DFT results

Task: estimate the r2SCAN result for β-Si3N4 (P63/m) (+3.6% uniaxial strain along [1-100]).
Answer: hole conductivity effective mass (directional harmonic mean) 1.071 mₑ, strain energy 14.50 meV/atom and longitudinal stress in uniaxial tension (+) or compression (−) 12.75 GPa

Q: What does LDA give for CdCu5O6 (Cm) (remark: doubtful)?
A: The enthalpy of formation is -0.74 eV atom⁻¹.

Q: What does PBE+D3(BJ) give for MoNb3S7Se (P3m1) (+1.5% biaxial (0001) strain at constant perpendicular cell length)?
A: The strain energy is 5.707 meV/atom and the average in-plane stress (tensile positive) is 3.494 GPa.

Q: What does MACE-MPA-0+D3(BJ) (machine-learned potential) give for Ca2K3O6Sb (Fddd)?
A: The Hill shear modulus is 48.80 GPa, the VRH Young's modulus is 121.1 GPa, the ν_VRH is 0.241, the longitudinal sound velocity vl (polycrystalline) is 6.103 km/s, the S-wave velocity of the polycrystalline material is 3.567 km/s and the elastic-constant Debye temperature TD is 477.8 K.

Task: estimate the PBEsol result for CoCuNi2 (P2/m).
Answer: unit-cell edge length a 4.296 angstrom, b lattice parameter 2.442 angstrom, unit-cell parameter c 4.317 angstrom, volumetric mass density 9.394 g/cc, average nearest-neighbor distance 2.442 angstrom and lattice parameter β (conventional cell) 110.6 °

Task: estimate the r2SCAN result for Ge3TiO8 (P2/m) (on the lattice of Ge3HfO8).
Answer: me* 0.43 mₑ

Task: estimate the PET-MAD-S 1.6 (machine-learned potential) result for RuAl2 (Fddd) (-2% uniaxial strain along [100]).
Answer: strain energy 5.725 meV/atom and longitudinal stress in uniaxial tension (+) or compression (−) -6.880 GPa

Task: estimate the LDA result for AlGa4P5 (R3m) (-0.75% biaxial strain parallel to (0001)).
Answer: unit-cell edge length a 3.794 angstrom, unit-cell parameter c 46.98 angstrom, volumetric mass density 3.920 g/cc, average nearest-neighbor distance 2.329 angstrom, shortest Ga–neighbor distance in the first coordination shell 2.327 angstrom and maximum first-shell Ga–neighbour separation r_max 2.340 angstrom